Simulation summary

Formula  Symmetry  System  Theory  Remark  Result
ordered AlSnSe1.5S0.5  Fmm2  uniaxial strain ε = -1.5% along [010]  r2SCAN  -  lowest optical phonon at the zone centre (negative if imaginary) 45.77 cm⁻¹
Sn2YN3  P-3m1  -  HISS  -  volume 14.1 Å³/atom
ZnAuRhZr  I-4m2  -  MACE-MPA-0 (machine-learned potential)  -  bulk modulus 160 GPa
NiZrAs  P63/mmc  -  HSE12s  -  volume 15.7 Å³/atom
W3Nb2Zr  P4/mmm  -  HSE06  -  formation energy 0.10 eV/atom
ordered AlP0.5As0.25Sb0.25  R3m  pressurized to 8 GPa  r2SCAN0  -  computed band gap 1.29 eV
TiCrNaS4  Cm  -  PBEsol  without LO-TO splitting  highest zone-center phonon frequency 399 cm-1
ScZrSi2Bi2  P4mm  -  SG4  -  lowest optical phonon at the zone centre (negative if imaginary) 81.96 cm⁻¹
Al4CuPdCa2  Amm2  -  PBEsol  -  formation energy -0.51 eV/atom
In3BAs3Sb  Pm  -  HSE06  -  formation energy 0.02 eV/atom
YAgTe2  P-3m1  -  PET-OMAD-S+D3(BJ) (machine-learned potential)  -  shear modulus (Hill average) 26.52 GPa; Young's modulus (Hill average) 69.55 GPa; elastic constant C11 91.83 GPa; elastic constant C12 42.56 GPa; elastic constant C13 47.23 GPa; elastic constant C33 95.97 GPa
TiV2Mo  Fm-3m  -  PET-OMAD-S (machine-learned potential)  -  formation energy -0.04 eV/atom
TiSiO4  Cmmm  -  PBEsol  -  bulk modulus 256 GPa
LiScBaSSe2  Cmcm  +2% (100) biaxial strain  HSE06  -  computed smallest direct gap 2.427 eV; energy relative to the unstrained cell 6.052 meV/atom; mean in-plane stress, positive in tension 2.015 GPa
AuNb7  P4/mmm  -  PBEsol  -  volume 17.4 Å³/atom
AlB3N4  P-4m2  -  HSE06+BSE  -  refractive index at 589 nm with excitons 2.159
RuTi2Hf  P4/mmm  -  PBEsol  -  formation energy -0.35 eV/atom
IrAsTe  Pmn21  -  r2SCAN  -  longest distance from As to its first shell of neighbours 2.670 Å
VFe  P21/m  -  CHGNet 0.3.0 (machine-learned potential)  not the ground state; doubtful: the cells may differ in a second way, such as a distortion that only some of them made, so their differences needn't come from the stated change  lowest optical phonon at the zone centre (negative if imaginary) 101.0 cm⁻¹
AgHg2BSe2S2  Pmn21  -  r2SCAN  -  volume 22.4 Å³/atom
InPtRh2  P4/mmm  -  HSE06  -  computed band gap 0.00 eV
Al5Ga3O12  P1  -  optB88-vdW  -  volume 8.9 Å³/atom
SrOBr  C2/m  -  r2SCAN+D3(BJ)  -  lowest optical phonon at the zone centre (negative if imaginary) 59.93 cm⁻¹
SeF4  P21  pressurized to 2 GPa  rVV10  doubtful  lattice constant a 4.958 Å; lattice constant b 5.227 Å; lattice constant c 5.459 Å; change in volume -10.53 %
ordered Sc0.5Al0.5N  I41/amd  pressurized to 4 GPa  PET-OMat-S (machine-learned potential)  -  volume 10.0 Å³/atom
BaSrMgAs2  Cmc21  at 1.5 GPa  HSE06  -  computed smallest direct gap 1.677 eV
Pt5Os  Cmmm  -  AM05  -  volume 14.7 Å³/atom
ordered CsNi2Se1.5S0.5  Amm2  -  PBEsol  without LO-TO splitting  highest zone-center phonon frequency 306 cm-1
PtTi2Si2  P4/mbm  -  r2SCAN  doubtful  phonon-limited resistivity at 300 K 110.8 μΩ cm
ordered HgS0.2Se0.6Te0.2  R3m  -  PBEsol  -  formation energy -0.18 eV/atom
ordered Cu2ZnSiSe2.5S1.5  P1  under +6.75% shear between [001] and [100]  PBEsol  doubtful  static dielectric constant 11.0
In4Au2Ni  R-3m  lattice parameters set to PdAu2In4 values  PET-OMat-S (machine-learned potential)  without LO-TO splitting  highest zone-center phonon frequency 187 cm-1